When HCOOH(ads) → HCO(ads) + OH(ads) on Cp-precovered Mo(321) (2.4 (Cp) per nm²) (supercell area of 1.67 nm²) is calculated with rev-vdW-DF2 (remark: this method missed its lab check on clean surfaces' barriers; the layer rearranges into a lower form than its reference; the layer has a lower arrangement that the search missed), the reverse activation barrier from the separately adsorbed products is 1.74 eV. We ran PBE0-D3(BJ)//ωB97X-D3(BJ) on the abstraction MoO2Cl2(g) + GeH3(g) → MoO2Cl(g) + GeH3Cl(g) (remark: the same calculation in ωB97M-V missed its lab check on transition metals' reaction enthalpies) and found that its reaction enthalpy at 298 K is 6.7 kJ/mol. We ran HSE06-D3(BJ) on r²SCAN+rVV10 geometries on one Se atom on suspended monolayer h-BN with a tetravacancy from removing one N and its three nearest neighbours, its 6 edge atoms each passivated by one H (landing-site geometry) and found that its calculated gap between the filled and empty levels at Γ (in a periodic sheet of 74 atoms) is 3.72 eV. We ran RPBE ΔSCF on r²SCAN+rVV10 geometries on a Cl atom (in Cl4Mo; bonded to Mo, and to Ir of the surface; Cl-Mo 2.50 Å, Cl-surface Ir 2.40 Å; one of 2 alike) of reacted MoCl5 (split into Cl4Mo (on Ir and O) and Cl (on Ir)) on Ir(111)-(2×2) with 0.25 ML of O in fcc sites (adsorbed at an areal density of 0.98/nm²) (remark: its lab check passed, but had no case like this; other products may be lower) and found that its core-level Cl 2p3/2 binding energy (from the Fermi level, calibrated to one measured line) is 198.17 eV. When Ir replacing Ga in ZB GaAs (charge +1, spin 1/2, about C3v symmetry, nucleus: Ga with 4 As at 2.45 to 2.46 Å, 7.02 Å from the atom with the most spin, mean of 3 alike) is calculated with HSE06 hybrid DFT (remark: sensitive to the k-mesh), the net spin on the atom (in its Voronoi cell) is 0.003 electrons, the net s spin on the atom (in its PAW sphere) is 0.001 electrons and the net p spin on the atom (in its PAW sphere) is 0.002 electrons. When a (111) superlattice of perovskite SrTiO3 and BaZrO3 (1 and 1 cation planes in turn, stress-free, space group I-4) is calculated with r²SCAN+rVV10 (remark: not checked against measurements; its symmetry isn't settled), the mean bond length of Sr is 2.829 Å, the shortest bond of Sr is 2.711 Å, the effective coordination number of Sr is 11.2, the largest displacement of Sr from its ideal site is 0.00 Å, the mean bond length of Ba is 2.856 Å and the shortest bond of Ba is 2.786 Å. When the bond scission of adsorbed HCOO that gives HCO* and O* on rhodium (100) is calculated with harmonic transition-state theory on rev-vdW-DF2 (remark: this method missed its lab check on barriers), the log10 of the forward rate constant in s⁻¹ (200 °C) is 3.3, the log10 of the forward rate constant in s⁻¹ (300 °C) is 4.8, the log10 of the forward rate constant in s⁻¹ (400 °C) is 5.9 and the log10 of the backward rate constant in s⁻¹ (300 °C, per site at unit coverages) is 4.4. When the reaction Si-O + HCl → Si-Cl + H-O of one molecule with one Si-O bond in MgSiO3 (amorphous) (scission of one typical 1.6 Å bond, first shell of attacked Si: 4 O, of departing O: 1 Si + 2 Mg, O-centered angles involving this bond 103° and 137°) is calculated with r²SCAN on r²SCAN+rVV10 geometries (remark: the same calculation in r2SCAN+rVV10 missed its lab check on reaction energies; a learned potential made the glass; other bonds change too; the search is unsure in glasses with a metal; the molecule splits at another bond first; counted from a lower form of the glass), the reaction energy (from the free gas and the empty glass, negative if favourable) is 0.66 eV. When V_N defect in the interface region of Al2O3 on GaN(0001) (6.1 Å into the GaN from interface 2, the N face, (000-1), of GaN against Al2O3, total charge +2, reaction: H in the N vacancy → the vacancy + H on a nearby anion) is calculated with HSE06 + transition-state theory with a kT/h prefactor (remark: one path at one site in one model; not checked against measurements), the log10 of the zero-point-corrected forward rate per second (at 125 °C) is -17.1 and the log10 of the zero-point-corrected forward rate per second (at 400 °C) is -4.6. When the reaction Hf(cyclo[CCHCHCHCH])(Cp)* → Hf(cyclo[CCHCHCHCH])* + (Cp)* on Hf/N-terminated HfN(100) is calculated with RPBE//rev-vdW-DF2 (remark: DFT didn't follow the whole path), the activation barrier from the adsorbed reactant is 1.17 eV. We ran r2SCAN meta-GGA on a Ga atom (bonded to 4 O; 3.76 Å from the defect) at an O vacancy (charge 0; the missing O was bonded to 2 Ga and 1 Zn; nearest metals Ga at 1.5 Å, Ga at 1.6 Å, Zn at 2.7 Å, Ga at 3.0 Å and Ga at 3.5 Å) in a-InGaZnO (In:Ga:Zn = 1:4:1) (remark: not checked against measurements; a learned potential made the glass; with the core hole its sign may differ) and found that its initial-state Ga 1s binding-energy shift (relative to its element's mean in the defect-free film) is 0.21 eV and its initial-state Ga 1s binding-energy shift (relative to the same atom without the defect) is 0.04 eV. When the reaction SiCl3I* → SiCl2I* + Cl* on Si/Ti-terminated C54-TiSi2(131) (axes a < b < c) is calculated with harmonic transition-state theory on RPBE//rev-vdW-DF2 (remark: an adsorbate has partly split; it probably has a faster way to split; further bonds break past the saddle), the log10 of the forward rate constant in s⁻¹ (200 °C) is 11.0, the log10 of the forward rate constant in s⁻¹ (300 °C) is 11.3 and the log10 of the forward rate constant in s⁻¹ (400 °C) is 11.4. When a 180° domain wall on the (010) plane of Pca2_1 ZrO2 (with the tetragonal pattern reversed and the polar layers in register, which is locally Pbca) is calculated with HSE06 on r²SCAN+rVV10 geometries (remark: not checked against measurements), the wall energy is -3.9 mJ/m² and the barrier for the whole wall to move one step (with oxygen staying in its cation tetrahedron) is 447.6 mJ/m². When the etch step (*Si)3SiCl + H(g) → (*Si)2SiHCl + *Si• (H• breaking the Si-Si back bond) on Si(111), with one Cl on each top Si atom (1.15 nm² cell) is calculated with HSE06-D3(BJ)//r²SCAN+rVV10 (remark: this method missed its lab check on barriers; semilocal DFT tends to lower or remove radicals' barriers; the saddle may be that of another motion), the activation barrier (from the adsorbed state) is 0.28 eV, the transition-state energy (relative to the separated reactants) is 0.27 eV, the reverse barrier is 0.78 eV and the overall barrier (largest rise from any state to a later one) is 0.28 eV. We ran GGA-PBEsol on Nb in No. 229 (under [111] uniaxial tensile stress) (remark: past the first instability in r2SCAN) and found that its true tensile stress (at 30% tensile strain) is 27.8 GPa, its true tensile stress (at 32.5% tensile strain) is 28.7 GPa, its true tensile stress (at 35% tensile strain) is 29.0 GPa and its true tensile stress (at 37.5% tensile strain) is 28.1 GPa. We ran HISS on H interstitial near the o-Hf0.5Zr0.5O2(100)/a-Al2O3 interface (0.1 Å into the amorphous Al2O3 from interface 1, bonded to 1 O at charge +1, bonded to 2 Al at charge -1, Fermi level at the VBM of orthorhombic Hf0.5Zr0.5O2, against H2 molecules) (remark: one site in one model; the H stays a proton, with its electrons on the stack's own atoms; not checked against measurements) and found that its formation energy (charge 0) is 2.07 eV. We ran rev-vdW-DF2//r²SCAN+rVV10 on the ligand transfer F* + Ga(CH3)3 → CH3* + GaF(CH3)2, which hands CH3 to a top Zn atom (originally bonded to 4 F and 1 O) on surface-fluorinated wurtzite ZnO(10-10), θ(F) = 11.9 nm⁻² (1.34 nm² supercell) (remark: not checked against measurements; the surface is metastable, as it has a lower form) and found that its energy of the most strongly bound state found (relative to the separated reactants) is -1.26 eV and its reaction energy (from the most strongly bound state found to the separated products) is 1.40 eV. We ran r²SCAN+rVV10 on one Y atom on substrate-free monolayer 1H-MoSe2 with a Mo-centred vacancy including three of its first-shell Se atoms (cut from the top face) (adsorption site on approach from below) and found that its Bader charge of Y is 1.73 e, its Hirshfeld moment of Y is 0.04 μB, its net spin moment is 1 μB, its shortest Y-Se distance is 2.69 Å and its shortest Y-Mo distance is 3.01 Å. We ran HSE06 on r²SCAN geometries on a Ga atom (with a share of the trapped electrons; neighbours O at 1.86, 1.89 and 1.91 Å; nearest metal Ga at 2.40 Å; 1.43 Å from the defect) at an O vacancy with one H 2.2 Å away (charge -1; as H on metal; the missing O was bonded to 2 Ga and 1 Zn; the metals nearest to the vacant site are Ga at 1.4 Å, Ga at 1.6 Å, Zn at 2.4 Å, Ga at 2.7 Å and Zn at 3.1 Å) in amorphous ternary oxide containing gallium and zinc in a mole ratio of 5 to 1 (remark: such values missed their lab check; a learned potential made the glass; metals trap two of the electrons; the sign means little, as η is near 1) and found that its quadrupole coupling C_Q of ⁷¹Ga is -16.1 MHz and its field-gradient asymmetry η is 0.94. We ran ωB97X-D3(BJ) on the transition state of the gas-phase ligand exchange WH2Cp2 + Al(C2H5)3 → WH(C2H5)Cp2 + AlH(C2H5)2 (singlet-state reaction) and found that its magnitude of the imaginary frequency is 497 cm-1, its W-Al distance (additional bond between the two reactants) is 3.20 Å, its W-Al Mayer bond order (additional bond between the two reactants) is 0.26 and its total Hirshfeld charge on the first reactant's atoms is 0.38 e. When gaseous Me2NNH2 (name: 1,1-dimethylhydrazine) is calculated with G0W0@ωB97X-D3(BJ)//ωB97X-D3(BJ), the binding energy of occupied level 7 (counted from the highest, with levels of like energy grouped) is 15.7 eV, the binding energy of occupied level 8 (counted from the highest, with levels of like energy grouped) is 16.7 eV and the binding energy of occupied level 9 (counted from the highest, with levels of like energy grouped) is 17.3 eV. We ran HSE06-D3(BJ)//r²SCAN+rVV10 on the etch step (*Ge)3GeBr + H2O(g) → (*Ge)3Ge(OH) + HBr(g) (H2O replacing Br) on Br-terminated Ge(111) with one Br per top-layer Ge atom (1.25 nm² supercell) (remark: r2SCAN+rVV10 missed its lab check on barriers) and found that its activation barrier (from the adsorbed state) is 1.39 eV, its transition-state energy (relative to the separated reactants) is 1.25 eV, its reverse barrier (from the adsorbed products) is 0.76 eV and its overall barrier (largest rise from any state to a later one, desorption included) is 1.39 eV. When B on Si's site next to Y on Hf's site in HfSiO4 in I41/amd (charge 0, atom: Y with 8 O at 2.18 to 2.64 Å, part of the defect) is calculated with HSE06 ΔSCF on r²SCAN geometries (remark: such values missed their lab check, which had only other elements), the core-level Y 3d binding-energy shift (relative to Y on Hf's site at charge -1) is 0.81 eV. When an interstitial W atom in zinc blende Si0.5Ge0.5 (an ordered alloy, charge +1, spin 1/2, about C3v symmetry, nucleus: Si with 4 Ge at 2.39 to 2.41 Å, 4.6 Å from the atom with the most spin, mean of 6 alike) is calculated with r²SCAN on HSE06 geometries (remark: sensitive to the k-mesh), the net spin on the atom (in its Voronoi cell) is 0.002 electrons. When an O atom (bonded to 2 In and 1 Ga; 3.55 Å from the defect) at interstitial H (charge -1; as H on metal; nearest metals Ga at 1.6 Å, In at 2.0 Å, Zn at 3.0 Å, Ga at 3.1 Å and In at 3.5 Å) in a-InGaZnO (In:Ga:Zn = 2:3:1) is calculated with LAK on r²SCAN geometries (remark: such values missed their lab check; a learned potential made the glass; usually not the lowest form at this charge; includes a lasting rearrangement of the glass), the quadrupole coupling C_Q of ¹⁷O is 4.78 MHz. When Zr diffusion along the Σ13 (320)[001] symmetric tilt grain boundary in fcc Cu is calculated with GGA-PBEsol (remark: the same calculation in r2SCAN missed its lab check), the activation energy including any defect formation (along [001]) is 1.57 eV and the activation energy including any defect formation (along [2-30]) is 2.27 eV. When gaseous IrO2 (name: iridium dioxide) is calculated with binary-encounter-Bethe (BEB) theory on Hartree-Fock orbitals with an ωB97M-V threshold (remark: not checked against measurements; its ionization threshold is unsure), the electron-impact ionization rate coefficient (Maxwellian electrons, kT = 2 eV) is 7.8e-17 m³/s and the electron-impact ionization rate coefficient (Maxwellian electrons, kT = 3 eV) is 8.4e-16 m³/s. When Al replacing Zn adjacent to Al replacing Zn in zinc blende ZnS in No. 216 (charge 0, atom: Al with 4 S at 2.32 to 2.80 Å and 1 Al at 2.56 Å, part of the defect) is calculated with PBEsol ΔSCF on r²SCAN geometries (remark: such values missed their lab check, which had only other elements), the core-level Al 2p binding-energy shift (relative to Al on Zn's site at charge +1) is -1.39 eV. We ran binary-encounter-Bethe (BEB) theory on G0W0 levels//ωB97X-D3(BJ) on gaseous SiH3(SMe) (name: (methanethiolato)silane) (remark: not checked against measurements) and found that its total electron-impact ionization cross section at 10 eV is 0.119 Å², its total electron-impact ionization cross section at 12 eV is 0.623 Å², its total electron-impact ionization cross section at 15 eV is 2.11 Å², its total electron-impact ionization cross section at 20 eV is 5.03 Å², its total electron-impact ionization cross section at 30 eV is 8.91 Å² and its total electron-impact ionization cross section at 50 eV is 11.5 Å². When the etch step (*O)3SiF + PF5(g) → (*O)2SiF2 + *OPF4 (PF5 breaking the Si-O back bond) on SiO2 (amorphous, OH surface density 4.1/nm²) (cleavage of the 1.60 Å bond of the Si initially coordinated by F at 1.58 Å and O at 1.60, 1.61 and 1.63 Å, cell area 1.45 nm²) is calculated with rev-vdW-DF2//r²SCAN+rVV10 (remark: not checked against measurements; one patch of a glass that a learned potential made; one site of one small amorphous model; the reference surface relaxed to a lower form; the surface is metastable, as it has a lower form), the adsorption energy before reaction (negative if bound) is -0.37 eV, the reaction energy (from the separated reactants to the product) is 0.16 eV and the reaction energy (from the separated reactants to the product, at the best site found) is -1.43 eV. We ran DFT-LDA on a parallel bilayer of Sb2Te3 midway between AbCaB CaBcA and AbCaB AbCaB stacking (atomic planes listed from the bottom, A/B/C for anions and a/b/c for cations) (remark: not checked against measurements) and found that its energy relative to AbCaB CaBcA stacking is 82.49 meV per unit cell and its interlayer spacing between the facing atomic planes is 2.908 Å. We ran B2GP-PLYP-D3(BJ)//ωB97X-D3(BJ) on the gas-phase dissociative electron attachment e⁻ + W(CO)5(NCMe) → W(CO)4(NCMe)⁻ + CO (NCMe: acetonitrile) (remark: not checked against measurements) and found that its thermochemical threshold energy at 0 K is 0.42 eV.